DFT results

PtS2 (space group R-3m), (0001) surface by r2SCAN+D4 => IP 6.2 eV
TiNb2V2O6 (space group Cmcm) by r2SCAN+U => shear modulus 133 GPa, tensile modulus 327 GPa
GaTi4C3 MAX phase, (10-10) surface by DFT (r2SCAN) => specific surface energy 2.1 J m-2
PtSe (space group P4_2/m), temperature: 300 by Boltzmann equation in PET-MAD, on a structure that the potential relaxed and DFT didn't => isotropic average of the lattice thermal conductivity κ_l at room temperature from MLP-based BTE calculations 20.73 W/(m K), MLIP-BTE lattice thermal conductivity κ_L in the best-conducting direction at room temperature 21.95 W/(m K), smallest principal value of the MLIP-based BTE lattice thermal conductivity tensor at room temperature 18.27 W/(m K), anisotropy factor κ_lat(max)/κ_lat(min) at room temperature from the BTE with MLIP force constants 1.20, average isotopically pure lattice thermal conductivity at room temperature (BTE, machine-learning potential) 21.12 W/(m K), mean relative phonon linewidth at room temperature (BTE, machine-learning potential) 0.31 %
YN (space group P6_3/mmc) by hybrid DFT (HSE06) => calculated E_g 1.3 eV; vs lab value: YN (Fm-3m): band gap 1.5 eV
Ti2KCs5O7 (space group Pc) by DFT (r2SCAN) => calculated E_g 4.1 eV
TiZr3Ba4O12 (space group P4/mmm) by DFT (r2SCAN) => calculated density 6.14 g/cm³, ΔE vs. competing phases 12 meV per atom, atomisation energy per atom 6.74 eV per atom
PdBeSe2 (space group P4_2/mmc), temperature: 300 by DFT (r2SCAN) => r2SCAN-BTE phonon thermal conductivity at room temperature, maximised over all directions 38.23 W/(m K), κ_L (avg., isotopically pure, 300 K, r2SCAN-BTE) 35.22 W/(m K), 4-phonon to total scattering rate ratio for heat-carrying modes (phonon BTE, r2SCAN, 300 K) 7.3 %, phonon MFP at 50% of cumulative κ_L at room temperature from the Boltzmann transport equation with r2SCAN 94.5 nm, lattice thermal conductivity κ_a at room temperature from r2SCAN BTE calculations 38.23 W/(m K), r2SCAN lattice thermal conductivity κ_L in the b direction at room temperature from the phonon Boltzmann equation 38.23 W/(m K)
V2Te3I4 (space group P-3m1) by r2SCAN+D4 => K_0 19 GPa
ReRb3O5 (space group P-1), gap: HSE06, wavelength: 589, thickness: 500 by r2SCAN with independent particles and HSE06's gap, at 589 nm => n at 589 nm (for ħω < direct E_g) 1.79, refractive-index anisotropy Δn at 589 nm (when below the direct energy gap) 0.094
TlAu3S2 (space group Ima2) by DFT (r2SCAN) => calculated density 9.94 g/cm³, ΔE vs. competing phases 0 meV per atom, atomisation energy per atom 3.30 eV per atom
SmNiB4 (space group Pbam) by DFT (r2SCAN) => E_f -0.5 eV per atom